Calculated properties

revPBE predicts that PbGe5C2 (P3m1) (at 1 GPa) has a density of states within about 0.4 eV of the Fermi level of 0.184 states/eV per atom.
r2SCAN+D4 gives Na9Ga4 (Cmcm) (-3% biaxial strain in the (001) plane) a density of states within about 0.4 eV of the Fermi level of 0.407 states/eV per atom.
DFT-PBEsol predicts that SrInPb (Pnma) has a density of states within about 0.4 eV of the Fermi level of 0.400 states/eV per atom.
DFT-PBEsol gives TiS2 (Pa-3) a density of states within about 0.4 eV of the Fermi level of 0.534 states/eV per atom.
DFT-PBE predicts that NbRu4MoC6 (P-6m2) (+1.5% uniaxial strain along [0001]) has a density of states within about 0.4 eV of the Fermi level of 0.528 states/eV per atom.
SCAN predicts that Hf5CuSn3 (P63/mcm) has a density of states within about 0.4 eV of the Fermi level of 0.673 states/eV per atom.
DFT-PBEsol predicts that Hf5Nb3C8 (P4/mmm) (+0.75% biaxial strain in the (100) plane) has a density of states within about 0.4 eV of the Fermi level of 0.250 states/eV per atom, an energy relative to the unstrained cell of 2.349 meV/atom and a mean in-plane stress, positive in tension of 4.403 GPa.
DFT-PBEsol gives NaLiSn4O6 (P-3m1) (on the lattice of NaLiTi4O6) (remark: doubtful) a density of states within about 0.4 eV of the Fermi level of 0.279 states/eV per atom.
r2SCAN+D3(BJ)-ATM predicts that SnTiNb2S8 (P3m1) has a density of states within about 0.4 eV of the Fermi level of 0.349 states/eV per atom.
r2SCAN+rVV10 predicts that Li7Sn2 (Cmmm) (+0.5% uniaxial strain along [010]) has a density of states within about 0.4 eV of the Fermi level of 0.145 states/eV per atom, an energy relative to the unstrained cell of 0.065 meV/atom and a uniaxial stress, positive in tension of 0.282 GPa.
rVV10 gives PdNi7Ge4Si4 (Pm) (+2.25% biaxial strain in the (001) plane, other dimensions held) a density of states within about 0.4 eV of the Fermi level of 0.348 states/eV per atom.
DFT-PBE predicts that WMn3Co4P4 (Pm) (+0.75% biaxial strain in the (100) plane) has a density of states within about 0.4 eV of the Fermi level of 0.582 states/eV per atom, a spin polarisation near the Fermi level of -11.13 %, a largest spin moment on one atom of 2.943 μB, an energy relative to the unstrained cell of 1.340 meV/atom and a mean in-plane stress, positive in tension of 2.631 GPa.
rev-vdW-DF2 predicts that ordered Ta0.5Nb0.5C (Pmm2) has a density of states within about 0.4 eV of the Fermi level of 0.755 states/eV per atom.
r2SCAN+rVV10 gives ordered W0.5Mo0.5Te2 (Pm) (-3% biaxial strain in the (001) plane) a density of states within about 0.4 eV of the Fermi level of 0.258 states/eV per atom.
LAK gives MoCr3O8 (P2/m) (-2.4% uniaxial strain along [001], other dimensions held) a density of states within about 0.4 eV of the Fermi level of 0.263 states/eV per atom, a spin polarisation near the Fermi level of 78.94 % and a largest spin moment on one atom of 2.540 μB.
TPSS gives Hf2CN (P2/m) a density of states within about 0.4 eV of the Fermi level of 0.222 states/eV per atom.
GFN1-xTB (tight binding) predicts that NbWMo2S8 (Pmm2) (-1% uniaxial strain along [010]) has a density of states within about 0.4 eV of the Fermi level of 0.320 states/eV per atom, an energy relative to the unstrained cell of 0.520 meV/atom and a uniaxial stress, positive in tension of -0.934 GPa.
DFT-PBEsol gives Fe2Mo (P63/mmc) (+3% biaxial strain in the (10-10) plane) (remark: doubtful) a density of states within about 0.4 eV of the Fermi level of 1.204 states/eV per atom, a spin polarisation near the Fermi level of 9.82 %, a largest spin moment on one atom of 1.260 μB, an energy relative to the unstrained cell of 29.58 meV/atom and a mean in-plane stress, positive in tension of 12.95 GPa.
DFT-PBE predicts that MgCd2Mn3Te6 (P4/mmm) (at 3 GPa) has a density of states within about 0.4 eV of the Fermi level of 0.384 states/eV per atom, a spin polarisation near the Fermi level of -7.53 % and a largest spin moment on one atom of 4.228 μB.
DFT-PBEsol predicts that Mo8N5 (P-4m2) (on the lattice of Ti8N5) has a density of states within about 0.4 eV of the Fermi level of 0.567 states/eV per atom.
revTPSS predicts that Ti2Fe3Ga (P63/mmc) (remark: doubtful) has a density of states within about 0.4 eV of the Fermi level of 0.693 states/eV per atom, a spin polarisation near the Fermi level of 7.27 % and a largest spin moment on one atom of 1.681 μB.
DFT-r2SCAN gives Ti2Ni (Fd-3m) (-2.4% uniaxial strain along [001]) a density of states within about 0.4 eV of the Fermi level of 1.301 states/eV per atom.
PBE+D3(BJ) predicts that Al4N3P (P3m1) (remark: doubtful) has a density of states within about 0.4 eV of the Fermi level of 0.375 states/eV per atom.
DFT-PBE predicts that CaMgCo2Al8 (Cmmm) (-1% biaxial strain in the (001) plane) has a density of states within about 0.4 eV of the Fermi level of 0.295 states/eV per atom, an energy relative to the unstrained cell of 1.624 meV/atom and a mean in-plane stress, positive in tension of -1.434 GPa.